First-principles data

optB88-vdW//r2SCAN+rVV10 predicts that MoOCl4 adsorbed on a full inhibitor layer of aniline (bound by aniline + OH* → C6H6N* + H2O; 4.5 per nm²) on a-Al$_{2}$O$_{3}$ (7.2 OH/nm²) (1.11 nm² cell) (remark: not checked against measurements; one patch of a glass that a learned potential made; the adsorbed precursor is ionized, so this holds only at about one per cell; the slab has a lower form) has a molecular adsorption energy, E(surface + molecule) − E(surface) − E(molecule) of -0.89 eV.
ωB97M-V//r2SCAN+rVV10 predicts that H2 adsorbed on a-SiO$_{2}$ surface terminated by OH (4.1 nm⁻²), with Ru(PhEt)(Et-chd) anchored through Ru to the O of a surface O-H group whose H has moved to the Et-chd ligand (1.45 nm² cell) (remark: not checked against measurements; one patch of a glass that a learned potential made; the precursor's own reaction is doubtful; the slab has a lower form) has a molecular adsorption energy, E(surface + molecule) − E(surface) − E(molecule) of -0.09 eV.
optB88-vdW//r2SCAN+rVV10 gives bis(acetylacetonato)dioxomolybdenum adsorbed on a full inhibitor layer of acetylacetone (enol) (bound by Hacac + NH2* → C5H7O2* + NH3; 3.4 per nm²), less one molecule per cell, on amorphous Si$_{3}$N$_{4}$ with surface densities of 4.3 NH$_{2}$ and 4.3 NH per nm² (1.16 nm² cell) (remark: not checked against measurements; crowded by its periodic images; one patch of a glass that a learned potential made; the slab has a lower form) a molecular adsorption energy, E(surface + molecule) − E(surface) − E(molecule) of -1.35 eV.
optB88-vdW//r2SCAN+rVV10 predicts that HfCl4 adsorbed on a full inhibitor layer of 1-hexyne (bound by BuCCH → C6H9* + ½ H2; 6.3 per nm²) on clean Ru(0001) surface (1.57 nm² cell) (remark: not checked against measurements) has a molecular adsorption energy, E(surface + molecule) − E(surface) − E(molecule) of -0.46 eV.
RPBE//r2SCAN+rVV10 predicts that RuO4 adsorbed on bare C54-TiSi2(001) (1.57 nm² cell) (remark: not checked against measurements; includes a rearrangement of the surface; the adsorbed molecule has a nearly broken bond; the slab has a lower form) has a molecular adsorption energy, E(surface + molecule) − E(surface) − E(molecule) of -5.04 eV.
r2SCAN+rVV10 predicts that Hf(NO3)4 adsorbed on a full inhibitor layer of butanethiol (bound by BuSH → C4H9S* + ½ H2; 6.1 per nm²) on bare Cu(111) (1.48 nm² cell) (remark: not checked against measurements) has a molecular adsorption energy, E(surface + molecule) − E(surface) − E(molecule) of -0.66 eV.
RPBE//r2SCAN+rVV10 gives (1-ethyl-1,4-cyclohexadiene)(ethylbenzene)ruthenium adsorbed on clean Pt(111) surface (1.07 nm² cell) (remark: not checked against measurements; crowded by its periodic images; its electronic state is in doubt; the adsorbed molecule has a nearly broken bond) a molecular adsorption energy, E(surface + molecule) − E(surface) − E(molecule) of 0.54 eV.
r2SCAN+rVV10 gives HfCl4 adsorbed on a full inhibitor layer of 1-hexene (bound by BuCHCH2 → C6H11* + ½ H2; 3.4 per nm²), less one molecule per cell, on clean W(110) surface (1.48 nm² cell) (remark: not checked against measurements; it binds more strongly between the inhibitors) a molecular adsorption energy, E(surface + molecule) − E(surface) − E(molecule) of -0.65 eV.
rev-vdW-DF2//r2SCAN+rVV10 predicts that tricarbonyl(trimethylenemethane)ruthenium adsorbed on a full inhibitor layer of bis(dimethylamino)dimethylsilane (bound by SiMe2(NMe2)2 + H* → SiC4H12N* + C2H7N; 3.1 per nm²), less one molecule per cell, on a-Ta$_{2}$O$_{5}$ (4.7 OH/nm²) (1.27 nm² cell) (remark: not checked against measurements; one patch of a glass that a learned potential made; the slab has a lower form) has a molecular adsorption energy, E(surface + molecule) − E(surface) − E(molecule) of -0.41 eV.
r2SCAN+rVV10 gives SiH3Cl adsorbed on H-passivated Ge(100)-2×1 with each dimer atom bonded to one H (1.28 nm² cell) (remark: not checked against measurements) a molecular adsorption energy, E(surface + molecule) − E(surface) − E(molecule) of -0.27 eV.
HSE06-D3(BJ)//r2SCAN+rVV10 gives HfCl4 adsorbed on a full inhibitor layer of ethanol (bound by EtOH + OH* → C2H5O* + H2O; 5.6 per nm²) on Cu$_{2}$O(100) with 5.6 bridging OH/nm² (model of native copper oxide) (1.43 nm² cell) (remark: not checked against measurements) a molecular adsorption energy, E(surface + molecule) − E(surface) − E(molecule) of -0.45 eV.
r2SCAN+rVV10 gives MoO2Cl2 adsorbed on a full inhibitor layer of benzaldehyde (bound by benzaldehyde → C7H5O* + ½ H2; 2.0 per nm²), less one molecule per cell, on bare Mo(110) (1.54 nm² cell) (remark: not checked against measurements) a molecular adsorption energy, E(surface + molecule) − E(surface) − E(molecule) of -4.97 eV.
HSE06-D3(BJ)//r2SCAN+rVV10 predicts that tetrakis(dimethylamido)titanium adsorbed on a full inhibitor layer of (dimethylamino)trimethylsilane (bound by SiMe3(NMe2) + H* → SiC3H9* + C2H7N; 3.4 per nm²) on a-TiO$_{2}$ (4.1 OH/nm²) (1.46 nm² cell) (remark: not checked against measurements; one patch of a glass that a learned potential made) has a molecular adsorption energy, E(surface + molecule) − E(surface) − E(molecule) of -0.71 eV.
optB88-vdW//r2SCAN+rVV10 predicts that butyl(dimethylamino)dimethylsilane adsorbed on bare TiN(100) (1.16 nm² cell) (remark: not checked against measurements; crowded by its periodic images) has a molecular adsorption energy, E(surface + molecule) − E(surface) − E(molecule) of -1.51 eV.
ωB97M-V//r2SCAN+rVV10 gives pentakis(dimethylamido)tantalum adsorbed on a-HfO$_{2}$ (6.7 OH/nm²) (1.19 nm² cell) (remark: not checked against measurements; a lower, reacted state exists; one patch of a glass that a learned potential made) a molecular adsorption energy, E(surface + molecule) − E(surface) − E(molecule) of -1.35 eV.
ωB97M-V//r2SCAN+rVV10 gives HfCl4 adsorbed on a full inhibitor layer of butylphosphonic acid (bound by BuPO3H2 + H* → PC4H10O3* + H2; 5.1 per nm²), less one molecule per cell, on H-passivated Si(100)-2×1 with each dimer atom bonded to one H (1.18 nm² cell) (remark: not checked against measurements) a molecular adsorption energy, E(surface + molecule) − E(surface) − E(molecule) of -1.42 eV.